Calculated properties

zinc-blende BP (space group F-43m), molybdenum in an interstitial position, neutral
functional: r2SCAN
distance from Mo to B (the nearest B): 2.09 Å
distance from Mo to B (the 2nd to 4th nearest B): 2.13 Å
distance from Mo to P (the 3 nearest P): 2.42 Å
distance from Mo to P (the 4th to 6th nearest P): 2.44 Å